First-principles data

Crystal, Symmetry, System, Method, Vacuum work function [eV]
Ta3MnRu2 (110) surface, #123, slab thickness = 6.4 Å, HSE06, 4.74